formula	symmetry	case	theory	remark	result
LuCuSi	P63/mmc	La substituting for Lu, 1 in 8	r2SCAN meta-GGA	-	density of states within about 0.4 eV of the Fermi level 0.346 states/eV per atom
tetragonal Al2Rh3Fe	No. 123	-	r2SCAN meta-GGA	-	density of states within about 0.4 eV of the Fermi level 0.413 states/eV per atom; spin polarisation near the Fermi level -47.75 %; largest spin moment on one atom 3.381 μB
trigonal V2TiTa3C6	No. 156	substitutional Ge impurity at the C site (site 2 of 6), 1 in 24	r2SCAN meta-GGA	doubtful: the cells may differ in a second way, such as a distortion that only some of them made, so their differences needn't come from the stated change	density of states within about 0.4 eV of the Fermi level 0.368 states/eV per atom
V3GaC2	P63/mmc	Sn substituting for Ga, 1 in 8	r2SCAN meta-GGA	-	density of states within about 0.4 eV of the Fermi level 0.546 states/eV per atom